Task: estimate the r2SCAN meta-GGA result for ScIn7 (Fm-3m).
Answer: bulk modulus 52 GPa